First-principles data

According to HSE06, an interstitial H atom near the interface of a GeO2 layer on Ge(111) (2.9 Å into the Ge from interface 1, bonded to 1 Ge at charge +1, bonded to 1 Ge at charge -1) (remark: one site in one model; a metastable level; its depth differs with its charge; this method missed its lab check) has a (+1/-1) charge transition level above the Ge VBM of 0.33 eV.